Simulation summary

Calculations on Mg2HgZn2Te5 (No. 160) with PET-OMAD-S (machine-learned potential) yield a mean atomic volume of 31.4 A^3/atom.
Calculations on SnSi2Ge2 (No. 8) with r2SCAN yield a mean atomic volume of 23.8 A^3/atom.
With SevenNet-l3i5 (machine-learned potential), we obtain for YAgS2 (No. 25) a mean atomic volume of 21.2 A^3/atom.
Calculations on KTaF6 (No. 225) with LDA yield a mean atomic volume of 21.8 A^3/atom.